DFT results

At the r2SCAN+rVV10 level, a neutral Sb atom on Si's site in Cl/Si(001)-(2×1) (surface cell area 2.36 nm²) (remark: this method missed its lab check) shows a segregation energy from the ninth atomic layer to the top atomic layer (negative if favourable) of 0.28 eV, a segregation energy from the ninth atomic layer to the second atomic layer (negative if favourable) of -0.08 eV, a segregation energy from the ninth atomic layer to the third atomic layer (between the dimer rows) (negative if favourable) of -0.04 eV, a segregation energy from the ninth atomic layer to the third atomic layer (under a dimer row) (negative if favourable) of 0.07 eV, a segregation energy from the ninth atomic layer to the fourth atomic layer (between the dimer rows) (negative if favourable) of -0.09 eV and a segregation energy from the ninth atomic layer to the fourth atomic layer (under a dimer row) (negative if favourable) of 0.11 eV. According to HSE06-D3(BJ)//r2SCAN+rVV10, a neutral C atom on Si's site in Cl/Si(001)-(2×1) (surface cell area 2.36 nm²) (remark: r2SCAN+rVV10 missed its lab check) has a segregation energy from the ninth atomic layer to the top atomic layer (negative if favourable) of 0.77 eV, a segregation energy from the ninth atomic layer to the second atomic layer (negative if favourable) of -0.53 eV, a segregation energy from the ninth atomic layer to the third atomic layer (between the dimer rows) (negative if favourable) of 0.41 eV, a segregation energy from the ninth atomic layer to the third atomic layer (under a dimer row) (negative if favourable) of -0.49 eV, a segregation energy from the ninth atomic layer to the fourth atomic layer (between the dimer rows) (negative if favourable) of 0.28 eV and a segregation energy from the ninth atomic layer to the fourth atomic layer (under a dimer row) (negative if favourable) of -0.44 eV. At the ωB97M-V//r2SCAN+rVV10 level, a neutral Ge atom on Si's site in biaxially strained H-covered Si(001)-(2×1), ε = −1.5% (surface cell area 2.29 nm²) (remark: r2SCAN+rVV10 missed its lab check) shows a segregation energy from the ninth atomic layer to the top atomic layer (negative if favourable) of 0.10 eV, a segregation energy from the ninth atomic layer to the second atomic layer (negative if favourable) of -0.02 eV, a segregation energy from the ninth atomic layer to the third atomic layer (between the dimer rows) (negative if favourable) of -0.03 eV, a segregation energy from the ninth atomic layer to the third atomic layer (under a dimer row) (negative if favourable) of 0.02 eV, a segregation energy from the ninth atomic layer to the fourth atomic layer (between the dimer rows) (negative if favourable) of -0.03 eV and a segregation energy from the ninth atomic layer to the fourth atomic layer (under a dimer row) (negative if favourable) of 0.03 eV. According to RPBE//r2SCAN+rVV10, a neutral P atom on Si's site in Br/Si(001)-(2×1) (surface cell area 2.36 nm²) (remark: r2SCAN+rVV10 missed its lab check) has a segregation energy from the ninth atomic layer to the top atomic layer (negative if favourable) of 0.68 eV, a segregation energy from the ninth atomic layer to the second atomic layer (negative if favourable) of 0.00 eV, a segregation energy from the ninth atomic layer to the third atomic layer (between the dimer rows) (negative if favourable) of 0.20 eV, a segregation energy from the ninth atomic layer to the third atomic layer (under a dimer row) (negative if favourable) of -0.04 eV, a segregation energy from the ninth atomic layer to the fourth atomic layer (between the dimer rows) (negative if favourable) of 0.11 eV and a segregation energy from the ninth atomic layer to the fourth atomic layer (under a dimer row) (negative if favourable) of -0.09 eV.